r2SCAN+rVV10 with HSE06 band edges predicts that interstitial Ru (Ru_i) in Bi3SbTe6 (R-3m) (alloy with ordered site occupancies) (remark: a lower state may be missing; a charge may not be stable; this method missed its lab check on levels) has a zero phonon line (hole capture at charge +1) of 0.36 eV, a relaxation energy (hole capture at charge +1) of 0.06 eV and an emission width at 300 K (hole capture at charge +1) of 0.14 eV. DD-RSH-CAM gives interstitial Ni (Ni_i) in cristobalite-like germanium(IV) selenide (I-42d) (remark: a lower state may be missing; this method missed its lab check on levels) a zero phonon line (hole capture at charge +1) of 1.56 eV, a relaxation energy (hole capture at charge +1) of 0.20 eV, a mean phonon energy (hole capture at charge +1) of 24 meV, a lower bound on the Huang Rhys factor (hole capture at charge +1) of 8.2, a classical barrier to nonradiative capture (hole capture at charge +1) of 2.35 eV and an emission peak if radiative (hole capture at charge +1) of 1.36 eV. r2SCAN with HSE06 band edges gives Ta incorporated on the C sublattice (TaC) in silicon carbodiimide nitride (Si2CN4) (Aea2) (remark: a charge may not be stable; this method missed its lab check on levels) a zero phonon line (hole capture at charge 0) of 3.16 eV, a relaxation energy (hole capture at charge 0) of 1.73 eV, a mean phonon energy (hole capture at charge 0) of 80 meV, a lower bound on the Huang Rhys factor (hole capture at charge 0) of 21.7, a classical barrier to nonradiative capture (hole capture at charge 0) of 0.30 eV and an emission width at 300 K (hole capture at charge 0) of 0.91 eV. DD-RSH-CAM predicts that Ir on Hf's site in HfO2 (P42/nmc) has a zero phonon line (electron capture at charge 0) of 3.69 eV, a relaxation energy (electron capture at charge 0) of 1.07 eV, a mean phonon energy (electron capture at charge 0) of 78 meV, a classical barrier to nonradiative capture (electron capture at charge 0) of 1.60 eV, an emission peak if radiative (electron capture at charge 0) of 2.62 eV and an emission width at 300 K (electron capture at charge 0) of 0.72 eV. HSE06 gives P incorporated on the Se sublattice (PSe) in ZnMgSe2 (P-4m2) (alloy with ordered site occupancies) (remark: not checked against measurements) a zero phonon line (electron capture at charge 0) of 1.93 eV, a relaxation energy (electron capture at charge 0) of 0.52 eV, a mean phonon energy (electron capture at charge 0) of 33 meV, a lower bound on the Huang Rhys factor (electron capture at charge 0) of 15.7, a classical barrier to nonradiative capture (electron capture at charge 0) of 0.95 eV and an emission peak if radiative (electron capture at charge 0) of 1.41 eV. HSE06 predicts that Pt incorporated on the Mg sublattice (PtMg) in normal spinel magnesium aluminium oxide has a zero phonon line (electron capture at charge +1) of 4.28 eV, a relaxation energy (electron capture at charge +1) of 1.07 eV, a mean phonon energy (electron capture at charge +1) of 90 meV, a lower bound on the Huang Rhys factor (electron capture at charge +1) of 12.0, a classical barrier to nonradiative capture (electron capture at charge +1) of 2.40 eV and an emission peak if radiative (electron capture at charge +1) of 3.21 eV. DD-RSH-CAM predicts that Au on In's site in InAl3As4 (P-43m) (an ordered alloy) has a zero phonon line (hole capture at charge -2) of 1.15 eV, a relaxation energy (hole capture at charge -2) of 0.17 eV, a mean phonon energy (hole capture at charge -2) of 29 meV, a lower bound on the Huang Rhys factor (hole capture at charge -2) of 6.0, a classical barrier to nonradiative capture (hole capture at charge -2) of 1.37 eV and an emission peak if radiative (hole capture at charge -2) of 0.98 eV. DD-RSH-CAM predicts that interstitial Ni in γ-InSe (R3m) (remark: a lower state may be missing; this method missed its lab check on levels) has a zero phonon line (hole capture at charge +1) of 1.16 eV and a relaxation energy (hole capture at charge +1) of 1.72 eV. HSE06 predicts that Sb incorporated on the Ga sublattice (SbGa) in AlGa3P4 (P-43m) (alloy with ordered site occupancies) has a zero phonon line (electron capture at charge +2) of 1.16 eV, a relaxation energy (electron capture at charge +2) of 0.24 eV, a mean phonon energy (electron capture at charge +2) of 40 meV, a lower bound on the Huang Rhys factor (electron capture at charge +2) of 6.1, a classical barrier to nonradiative capture (electron capture at charge +2) of 0.87 eV and an emission peak if radiative (electron capture at charge +2) of 0.92 eV. r2SCAN+rVV10 with HSE06 band edges predicts that interstitial Ta (Ta_i) in stibnite diantimony trisulfide (Pnma) (remark: a lower state may be missing) has a zero phonon line (hole capture at charge +3) of 0.94 eV. DD-RSH-CAM predicts that Re incorporated on the Al sublattice (ReAl) in aluminium antimonide (AlSb) (F-43m) has a zero phonon line (hole capture at charge -1) of 1.40 eV, a relaxation energy (hole capture at charge -1) of 0.20 eV, a mean phonon energy (hole capture at charge -1) of 23 meV, a lower bound on the Huang Rhys factor (hole capture at charge -1) of 8.7, a classical barrier to nonradiative capture (hole capture at charge -1) of 1.76 eV and an emission peak if radiative (hole capture at charge -1) of 1.19 eV. HSE06 predicts that Mn incorporated on the Ti sublattice (MnTi) in rhombohedral barium metatitanate (remark: this method missed its lab check on levels) has a zero phonon line (hole capture at charge -2) of 2.19 eV, a relaxation energy (hole capture at charge -2) of 1.25 eV, a mean phonon energy (hole capture at charge -2) of 66 meV, a lower bound on the Huang Rhys factor (hole capture at charge -2) of 18.8, a classical barrier to nonradiative capture (hole capture at charge -2) of 0.18 eV and an emission peak if radiative (hole capture at charge -2) of 0.94 eV. r2SCAN with HSE06 band edges + a polaron self-interaction correction gives Ba incorporated on the Hf sublattice (BaHf) in hafnium zirconate (HfZrO4) (P2_1) (alloy with ordered site occupancies) (remark: a charge may not be stable) a zero phonon line (electron capture at charge -1) of 4.14 eV, a relaxation energy (electron capture at charge -1) of 1.27 eV, a mean phonon energy (electron capture at charge -1) of 68 meV, a lower bound on the Huang Rhys factor (electron capture at charge -1) of 18.6, a classical barrier to nonradiative capture (electron capture at charge -1) of 1.64 eV and an emission width at 300 K (electron capture at charge -1) of 0.74 eV. DD-RSH-CAM predicts that Re incorporated on the Al sublattice (ReAl) in Al8SbAs7 (F-43m) (ordered alloy, 16e, local environment 3As+1Sb, average bond 2.49 Å) has a zero phonon line (electron capture at charge +1) of 1.09 eV, a relaxation energy (electron capture at charge +1) of 0.09 eV, an emission peak if radiative (electron capture at charge +1) of 1.00 eV and an emission width at 300 K (electron capture at charge +1) of 0.16 eV. DD-RSH-CAM predicts that Hf incorporated on the Sn sublattice (HfSn) in romarchite (tin(II) oxide) (remark: an unsure finite-size correction; a charge may not be stable; this method missed its lab check on levels) has a zero phonon line (electron capture at charge +2) of 0.33 eV, a relaxation energy (electron capture at charge +2) of 0.26 eV, a mean phonon energy (electron capture at charge +2) of 49 meV, a lower bound on the Huang Rhys factor (electron capture at charge +2) of 5.2 and a classical barrier to nonradiative capture (electron capture at charge +2) of 0.01 eV. r2SCAN with HSE06 band edges + a polaron self-interaction correction gives Li incorporated on the Mg sublattice (LiMg) in ZnMgO2 (Pmc2_1) (alloy with ordered site occupancies) (remark: this method missed its lab check on levels) a zero phonon line (electron capture at charge 0) of 2.66 eV, a relaxation energy (electron capture at charge 0) of 0.83 eV, a mean phonon energy (electron capture at charge 0) of 54 meV, a lower bound on the Huang Rhys factor (electron capture at charge 0) of 15.2, a classical barrier to nonradiative capture (electron capture at charge 0) of 1.01 eV and an emission width at 300 K (electron capture at charge 0) of 0.56 eV.